{"compound": "Si(NH2)(OH)2-OSiH3 + F⁻ reaction in water (Si–O cleavage, silicon oxynitride cluster model)", "system": "associative attack at 1 molar etchant, with 3 more water molecules included explicitly", "method": "DLPNO-CCSD(T)/CBS//B3LYP-D4 plus ωB97M-V/SMD solvation", "remark": "this method missed its lab check; the change with temperature is unreliable", "decadic logarithm of the Eyring–Polanyi rate per bond in s⁻¹ at 80 °C with etchant at 1 mol dm⁻³": 1.6}
{"compound": "layer of O adatoms on the Ni-terminated (100) face of delta-phase Ni2Si (axes b < a < c)", "system": "in-plane cell area 1.05 nm²", "method": "r2SCAN+rVV10//rev-vdW-DF2", "remark": "not checked against measurements; the surface itself rearranges; may be too high, as it was run without spin", "mean reaction energy per adsorbate for forming the adlayer from O2(g), at 7.6 nm⁻² [eV]": -2.64, "mean reaction energy per adsorbate for forming the adlayer from O2(g), at 9.6 nm⁻² [eV]": -2.59}
{"compound": "La-substituted wurtzite Ga0.75Sc0.25N (4.17% cation-site substitution)", "system": "single-domain, fully relaxed Ga34Sc12La2N48 supercell, one special quasi-random structure", "method": "r2SCAN", "remark": "not checked against measurements", "second-order elastic constant C11 [GPa]": 276, "second-order elastic constant C12 [GPa]": 134, "second-order elastic constant C13 [GPa]": 114, "second-order elastic constant C33 [GPa]": 249, "second-order elastic constant C44 [GPa]": 74}
{"compound": "gaseous IrCl(NH2)", "system": "name: amidochloroiridium", "method": "B2GP-PLYP-D3(BJ)//ωB97X-D3(BJ)", "remark": "a ground state's spin is unsure; spin-contaminated", "electronic energy of the S = 3/2 state relative to the S = 1/2 state [eV]": 0.02}
{"compound": "single W atom on a pristine 2D InSe sheet, one monolayer thick and freestanding", "method": "RPBE on r2SCAN+rVV10 geometries", "remark": "the same calculation in r2SCAN+rVV10 missed its lab check", "E_sheet + E_free atom − E_sheet+atom at the most stable site [eV]": 3.10, "E_TS (through-sheet penetration, free atom = 0) [eV]": -0.67}
{"compound": "amorphous SiO2 with 4.1 OH/nm²", "system": "reaction O-H* + GeCl4 → O-GeCl3* + HCl, A = 1.45 nm² per cell", "method": "rev-vdW-DF2//r2SCAN+rVV10", "remark": "r2SCAN+rVV10 missed its lab check on barriers; a higher saddle may lie on the way; one patch of a glass that a learned potential made; the adsorbed and transition states count from slightly different forms of the surface; the slab has a lower form", "ΔE‡ (from the adsorbed state) [eV]": 1.03}
{"compound": "Nb", "space_group": "Im-3m", "system": "Al on Nb's site", "method": "r2SCAN", "remark": "not checked against measurements", "solution energy of Al relative to bulk Al [eV]": -0.83}
{"compound": "wurtzite GaN", "space_group": "P63mc, No. 186", "system": "As_N center", "method": "r2SCAN", "unpaired electron number in the q = +2 state": 0.0, "unpaired electron number in the q = +1 state": 1, "unpaired electron number in the q = 0 state": 0.0, "μ_As in the PAW sphere at defect charge state q = +1 [Bohr magnetons]": 0.22}
{"compound": "8-formula-unit anatase TiO2 supercell with 7 Sn substituted for Ti", "system": "single quasirandom supercell with P-42m symmetry at zero stress", "method": "HSE06 on r2SCAN+rVV10 geometries", "remark": "not checked against measurements", "calculated VBM–CBM gap [eV]": 3.73}
{"compound": "Pd(111) slab, initially bare, with H surface coverage of 3.8 atoms per square nanometre", "system": "reaction 1/2 H2(g) → H(surface), surface area of 0.79 nm² per cell", "method": "r2SCAN+rVV10", "remark": "this method missed its lab check; its electronic state is in doubt; r2SCAN+rVV10's magnetism here may be an artefact", "average reaction energy from zero to this coverage [eV]": -0.64, "interval-averaged reaction energy (coverage from 1.3/nm² to the current coverage) [eV]": -0.63}
{"compound": "amorphous In-Ga-Zn-O (In:Ga:Zn = 5:1:6)", "system": "O atom (bonded to 1 In and 3 Zn; 3.43 Å from the defect) at an O vacancy (charge 0; the missing O was bonded to 1 In, 1 Ga and 2 Zn; nearest metals Ga at 1.7 Å, In at 1.8 Å, Zn at 1.9 Å, Zn at 2.8 Å and Zn at 2.9 Å)", "method": "LAK on r2SCAN geometries", "remark": "such values missed their lab check; a learned potential made the glass; the sign means little, as η is near 1", "¹⁷O quadrupole coupling C_Q (eQV_zz/h) [MHz]": -3.26}
{"compound": "Al(C2H5)(acac) adsorbed on Al-terminated RuAl(100)", "system": "acac: acetylacetonate", "method": "optB88-vdW//rev-vdW-DF2", "remark": "the same calculation in rev-vdW-DF2 missed its lab check", "E_form using solid Al and CH4, H2O and H2 gases as references [eV]": 2.18}